Calculated properties

rhodium monosilicide (RhSi) (space group P2_1/c), hole transport by r2SCAN + SOC (remark: The undoped crystal's own electrons and holes change the coefficient by 10 μV/K or more up to 10²⁰ per cm³ at 300 K, up to 10²¹ at 600 K and up to 10²¹ at 900 K, and the second set's often at heavier doping and lower temperature too. Those values, of which some even have their sign reversed, hang on the overlap, and on giving electrons and holes the same relaxation time. HSE06 gives these bands no gap) → Seebeck coefficient S at T = 900 K and doping concentration 1e+18 cm⁻³ -20 μV/K, Seebeck coefficient S at T = 900 K and doping concentration 1e+19 cm⁻³ -19 μV/K, Seebeck coefficient S at T = 900 K and doping concentration 1e+20 cm⁻³ -14 μV/K, Seebeck coefficient S at T = 900 K and doping concentration 1e+21 cm⁻³ 36 μV/K
MgGaAlSe4 (magnesium gallium aluminum selenide) (space group I-4), hole transport by HSE06 + SOC → Seebeck coefficient S at T = 900 K and doping concentration 1e+18 cm⁻³ 744 μV/K, Seebeck coefficient S at T = 900 K and doping concentration 1e+19 cm⁻³ 546 μV/K, Seebeck coefficient S at T = 900 K and doping concentration 1e+20 cm⁻³ 350 μV/K, Seebeck coefficient S at T = 900 K and doping concentration 1e+21 cm⁻³ 169 μV/K
Bi2STe2 (space group P2_1/m), hole transport by r2SCAN + SOC (remark: The undoped crystal's own electrons and holes change the coefficient by 10 μV/K or more up to 10¹⁹ per cm³ at 300 K, up to 10²⁰ at 600 K and up to 10²¹ at 900 K, and the second set's often at heavier doping and lower temperature too. Those values, of which some even have their sign reversed, hang on the gap, and on giving electrons and holes the same relaxation time. r2SCAN usually makes a gap too narrow. HSE06 gives these bands a gap of 0.18 eV) → Seebeck coefficient S at T = 900 K and doping concentration 1e+18 cm⁻³ -149 μV/K, Seebeck coefficient S at T = 900 K and doping concentration 1e+19 cm⁻³ -145 μV/K, Seebeck coefficient S at T = 900 K and doping concentration 1e+20 cm⁻³ -92 μV/K, Seebeck coefficient S at T = 900 K and doping concentration 1e+21 cm⁻³ 119 μV/K
BiMgTeO6 (space group P-31c), electrons by r2SCAN + SOC (remark: The undoped crystal's own electrons and holes change the coefficient by 10 μV/K or more up to 10²¹ per cm³ at 300 K, up to 10²¹ at 600 K and up to 10²¹ at 900 K, and the second set's often at heavier doping and lower temperature too. Those values, of which some even have their sign reversed, hang on the overlap, and on giving electrons and holes the same relaxation time. r2SCAN can close a real gap. HSE06 gives these bands no gap) → Seebeck coefficient S at T = 900 K and doping concentration 1e+18 cm⁻³ 11 μV/K, Seebeck coefficient S at T = 900 K and doping concentration 1e+19 cm⁻³ 11 μV/K, Seebeck coefficient S at T = 900 K and doping concentration 1e+20 cm⁻³ 11 μV/K, Seebeck coefficient S at T = 900 K and doping concentration 1e+21 cm⁻³ 11 μV/K
CsBe2(BO3)F2 (space group R32), holes by HSE06 + SOC → Seebeck coefficient S at T = 900 K and doping concentration 1e+18 cm⁻³ 817 μV/K, Seebeck coefficient S at T = 900 K and doping concentration 1e+19 cm⁻³ 619 μV/K, Seebeck coefficient S at T = 900 K and doping concentration 1e+20 cm⁻³ 420 μV/K, Seebeck coefficient S at T = 900 K and doping concentration 1e+21 cm⁻³ 224 μV/K
W2MoTe4Se2 (space group P3m1), holes by HSE06 + SOC → Seebeck coefficient S at T = 900 K and doping concentration 1e+18 cm⁻³ -98 μV/K, Seebeck coefficient S at T = 900 K and doping concentration 1e+19 cm⁻³ 106 μV/K, Seebeck coefficient S at T = 900 K and doping concentration 1e+20 cm⁻³ 141 μV/K, Seebeck coefficient S at T = 900 K and doping concentration 1e+21 cm⁻³ 91 μV/K
CuZn3InS5 (copper zinc indium sulfide) (space group P1), electrons in the conduction band by r2SCAN + SOC → Seebeck coefficient S at T = 900 K and doping concentration 1e+18 cm⁻³ -429 μV/K, Seebeck coefficient S at T = 900 K and doping concentration 1e+19 cm⁻³ -238 μV/K, Seebeck coefficient S at T = 900 K and doping concentration 1e+20 cm⁻³ -89 μV/K
ordered Mg0.5Hg0.5SnP2 (space group I-4), hole transport by HSE06 + SOC → Seebeck coefficient S at T = 900 K and doping concentration 1e+18 cm⁻³ 696 μV/K, Seebeck coefficient S at T = 900 K and doping concentration 1e+19 cm⁻³ 498 μV/K, Seebeck coefficient S at T = 900 K and doping concentration 1e+20 cm⁻³ 304 μV/K, Seebeck coefficient S at T = 900 K and doping concentration 1e+21 cm⁻³ 132 μV/K